Computed values

| Compound | Space group | System | Functional | Remark | Result |
|---|---|---|---|---|---|
| scandium sesquiselenide | Fddd | (001) surface plane, 22.8 Å film | PET-MAD-S 1.6 (machine-learned potential) | - | surface energy γ 0.5 J m-2 |
| PtSeS | P2/m | - | TM | doubtful: it includes the strain energy of another functional's geometry | energy of mixing ΔE_mix (reference states: PtS2 and PtSe2, both in space group R-3m) 3.813 meV per atom |
| Pt4S6SeTe | P3m1 | neutral vacancy on the Pt sublattice (site 4 of 4), 36-atom cell | r2SCAN+D3(BJ) | - | DOS near EF (about ±0.4 eV) 0.288 states/eV per atom |
| Ba2NF | R-3m | (10-10) surface plane, 10.2 Å film | DFT (PBEsol) | - | workfunction 1.9 eV |